Computed values

With HSE, we obtain for an oxygen divacancy in ZnO (charge +1, spin 1/2, about C1 symmetry, nucleus: Zn with 3 O at 1.93 to 1.94 Å, 3.35 Å from the atom with the most spin) (remark: this charge is never the stable one; the isotropic part lacks core polarization) an isotropic ⁶⁷Zn hyperfine coupling a of 70.7 MHz and an axial ⁶⁷Zn hyperfine coupling b (A∥ = a + 2b) of 5.37 MHz.